Simulation summary

[HSE06@PBE] CsBrF(110) (I4/mmm), 9.1 Å thin film: calculated electronic band gap = 3.9 eV
[MS2] Ge4Se3S, freestanding sheet (remark: doubtful: it includes the strain energy of another functional's geometry): mixing enthalpy ΔH_mix with respect to GeSe and GeS in the same 2D structure = 5.404 meV per atom
[rSCAN] LaCo2As2(101) (I4/mmm), 3.8 Å thin film: average DOS within approximately ±0.2 eV of the Fermi level = 0.891 states/eV per atom, spin polarization near the Fermi level = -38.37 %, largest local spin magnetic moment μ_spin = 1.183 μ_B
[optB86b-vdW] Zn8Se2Te3S3 (Pm) (remark: doubtful: it includes the strain energy of another functional's geometry): E_f = -0.6 eV/atom
[DFT-PBEsol] ScAlN2(11-20) (P3m1), 10.0 Å thin film: ionization potential = 4.3 eV
[PET-OMat-S (machine-learned potential)] LiCuS (P42/mmc) (remark: without LO-TO splitting): highest Γ-point phonon frequency = 467 cm⁻¹
[r2SCAN+rVV10] CaBi2(001) (Cmcm), 11.3 Å thin film: E_vac − EF = 4.0 eV
[PBE+D3(BJ)] YCI (C2/m): E_f = -1.1 eV/atom
[PET-MAD-S 1.6 (machine-learned potential)] TiPtSe4 (P-3m1), rhodium replacing platinum (Rh_Pt), 1 of 6 replaced (remark: doubtful: it includes the strain energy of another functional's geometry): substitution energy E_sub = -0.1 eV
[DFT (r2SCAN)] CaMgNi4O8 (I-4): ρ = 4.779 g/cm³, ⟨dNN⟩ = 1.894 Å, lattice parameter a = 6.023 Å, cell parameter along the c axis = 8.183 Å, average nearest-neighbor distance around Mg (CN = 4) = 2.007 Å, average nearest-neighbor distance around Ca (CN = 4) = 2.135 Å
[DFT (r2SCAN)] C54-TiSi2: average DOS within approximately ±0.2 eV of the Fermi level = 0.349 states/eV per atom
[hybrid DFT (HSE06)] InAlN2 (R-3m): calculated smallest direct gap = 3.317 eV [measured: Al0.5In0.5N (alloy, wurtzite, P63mc): optical gap = 2.56 eV (film, sputtered on sapphire, degenerate n-type 10^20-10^21 cm-3, Burstein-Moss shifted)]